SnBaNa₂Te₄ (space group I-42m, tetragonal) | r2SCAN+rVV10 | volume: 33.4 Å³/atom
Ru₂Ni₁₅Y₂ (space group R-3m, rhombohedral) | r2SCAN | volume: 12.6 Å³/atom